Computed values

[ωB97M-V//r2SCAN+rVV10] a-HfO2 (6.7 OH/nm²), reaction O-H* + Y(MeCp)3 → O-Y(MeCp)2* + MeCpH (Y(MeCp)3 = tris(methylcyclopentadienyl)yttrium) at a full inhibitor layer of butanethiol (bound by BuSH + OH* → C4H9S* + H2O; 3.3 per nm²), less one molecule per cell,, 1.19 nm² supercell (remark: not checked against measurements; one patch of a glass that a learned potential made; the separated products may be too high): ΔE_rxn (separated reactants → separated products) = -0.38 eV
[rev-vdW-DF2//r2SCAN+rVV10] clean Mo(110), reaction AlCl3 → AlCl2* + Cl* at a full inhibitor layer of butanethiol (bound by BuSH → C4H9S* + ½ H2; 5.9 per nm²), less one molecule per cell,, 1.54 nm² supercell (remark: not checked against measurements): E(adsorbed products) − E(separated reactants) = -1.76 eV
[rev-vdW-DF2//r2SCAN+rVV10] clean Cu(111), reaction C12H28NSi* + H2O → SiMe2(nOct)(NMe2) + OH* at a full inhibitor layer of (dimethylamino)dimethyl(octyl)silane (bound by SiMe2(nOct)(NMe2) → SiC12H28N* + ½ H2; 1.3 per nm²), 1.48 nm² supercell (remark: r2SCAN+rVV10 missed its lab check on layers' densities and losses): E(adsorbed products) − E(separated reactants) = -0.58 eV, ΔE_rxn (separated reactants → separated products) = 0.84 eV, overall reaction energy, separated reactants to separated products (annealed surface) = 0.71 eV, gaseous product desorption energy = 1.42 eV
[rev-vdW-DF2//r2SCAN+rVV10] a-SiO2 (4.1 OH/nm²), reaction O-H* + Ru(EtCp)2 → O-Ru(EtCp)* + EtCpH (Ru(EtCp)2 = bis(ethylcyclopentadienyl)ruthenium) at a full inhibitor layer of (dimethylamino)dimethyl(3,3,3-trifluoropropyl)silane (bound by SiMe2(C2H4CF3)(NMe2) + H* → SiC5H10F3* + C2H7N; 2.1 per nm²), 1.45 nm² supercell (remark: not checked against measurements; one patch of a glass that a learned potential made; the slab has a lower form): E(adsorbed products) − E(separated reactants) = 1.48 eV
[RPBE//r2SCAN+rVV10] clean W(110), reaction C2H5S* + H2 → C2H6S + H* at a full inhibitor layer of diethyl sulfide (bound by Et2S → C2H5S* + C2H5*; 2.7 per nm²), 1.48 nm² supercell (remark: r2SCAN+rVV10 missed its lab check on layers' densities and losses; the reference surface relaxed to a lower form): ΔE_rxn (separated reactants → separated products) = 0.76 eV
[rev-vdW-DF2//r2SCAN+rVV10] bare Ru(0001), reaction Ru(EtCp)2 → C14H17Ru* + H* (by C-H scission; Ru(EtCp)2 = bis(ethylcyclopentadienyl)ruthenium) at a full inhibitor layer of butyl(dimethylamino)dimethylsilane (bound by SiMe2(nBu)(NMe2) → SiC8H20N* + ½ H2; 1.9 per nm²), 1.57 nm² cell (remark: not checked against measurements; the inhibitors move aside, over an unknown barrier): E(adsorbed products) − E(separated reactants) = -0.06 eV
[r2SCAN+rVV10] bare TiN(100) slab, reaction [C2H5S]* + MoCl5 → Cl* + [C2H5S]MoCl4* at a full inhibitor layer of ethanethiol (bound by EtSH → C2H5S* + ½ H2; 5.0 per nm²), 1.78 nm² supercell (remark: not checked against measurements; in the adsorbed product the ligand only bridges to the surface; other bonds change too): E(adsorbed products) − E(separated reactants) = -2.69 eV
[optB88-vdW//r2SCAN+rVV10] amorphous MoO3 with 4.1 × 10¹⁴ OH/cm² (model of Mo native oxide), reaction Ru(EtCp)2 → C14H17Ru* + H* (by C-H scission; Ru(EtCp)2 = bis(ethylcyclopentadienyl)ruthenium) at a full inhibitor layer of ethanol (bound by EtOH + OH* → C2H5O* + H2O; 3.4 per nm²), 1.46 nm² supercell (remark: not checked against measurements; its electronic state is in doubt; may be too low, as electrons probably enter the slab's coarsely sampled conduction band; one patch of a glass that a learned potential made; the reference layer relaxed to a lower form): E(adsorbed products) − E(separated reactants) = -0.90 eV
[r2SCAN+rVV10] bare Co(0001), reaction Hf(OiPr)4 → Hf(OiPr)3* + OiPr* (Hf(OiPr)4 = tetraisopropoxohafnium), 1.47 nm² cell (remark: not checked against measurements): ΔE_rxn (separated reactants → adsorbed products, surface annealed) = -2.78 eV
[ωB97M-V//r2SCAN+rVV10] Si(100)-(2×1), with one H on each dimer atom, carrying the product of Si-H* + Ru(tmm)(CO)3 → Si-Ru(CO)3(tmm·H)*, reaction Ru(CO)3(tmm·H)* + H2 → Ru(CO)2(tmm·H)(H2)* + CO, 1.18 nm² supercell (remark: not checked against measurements; the precursor's own reaction is doubtful): ΔE_rxn (separated reactants → separated products) = 0.85 eV
[HSE06-D3(BJ)//r2SCAN+rVV10] amorphous Si3N4 with 4.3×10¹⁴ cm⁻² NH2 and 4.3×10¹⁴ cm⁻² NH, reaction NH2* + ethanedithiol → C2H5S2* + NH3 (ethanedithiol = 1,2-ethanedithiol), 1.16 nm² supercell (remark: not checked against measurements; its edge-sharing tetrahedra may be unusually reactive; one patch of a glass that a learned potential made; the slab has a lower form): E(adsorbed products) − E(separated reactants) = -0.91 eV, gaseous product desorption energy = 0.54 eV